Simulation summary

Crystal & Space group & Case & Method & Mean atomic volume [Å^3/atom] \\
\hline
Co$_{3}$Ge$_{2}$Se$_{2}$ & R$\bar{3}$m, No. 166 & +1.2% uniaxial strain along [0001] & DFT-PBEsol & 14.3 \\
Pb$_{3}$SiS & P3m1, No. 156 & at 2 GPa & PET-MAD-S 1.6 (machine-learned potential) & 27.7 \\